DFT results

1. Cl substituting for Si at the coincidence interface of Si-terminated CoSi2(111) with bcc Ta(110), one solute atom per 1.22 nm², matched at 5:8 surface cells, rotated by 24.7°, Ta strained by 0.5% and -1.5%: DFT (r2SCAN) (remark: not checked against measurements; an idealized interface, with no sites tried inside the Ta; the conductor would break within itself first) free-surface segregation energy from a substitutional site in bulk CoSi2 (negative if bound) (solute on the Ta fracture surface) -4.87 eV
2. porous organosilica glass (SiCOH) with Me/Si = 2/3 (simulation cell: Si27C18O45H54), reaction Si-O + NH3 → Si-NH2 + H-O of one molecule with one Si-O bond, at one 1.63 Å bond picked for a low product, with the attacked Si bonded to 3 O and 1 C, and the leaving O to 2 Si at an angle of 138° to the bond: r²SCAN on r²SCAN+rVV10 geometries (remark: not checked against measurements; the glass is a bond-switching model) energy of the molecule beside the bond before it reacts (relative to the free gas and the empty glass) -0.22 eV
3. *HCOO → *HCO + *O over Ir(111): harmonic transition-state theory on rev-vdW-DF2 (remark: this method missed its lab check on barriers) log10 of the forward rate constant in s⁻¹ (200 °C) -1.8, log10 of the forward rate constant in s⁻¹ (300 °C) 0.7, log10 of the forward rate constant in s⁻¹ (400 °C) 2.5, log10 of the backward rate constant in s⁻¹ (300 °C, per site at unit coverages) 4.5
4. gaseous Zn(C7H10N2)(acac)2 (C7H10N2 has SMILES CN(C)c1ccncc1), from the crystal with space group Fdd2, 2 formula units per primitive cell: rev-vdW-DF2 dipole moment 7.63 D, mean Zn-O bond length 2.046 Å, mean Zn-N bond length 2.060 Å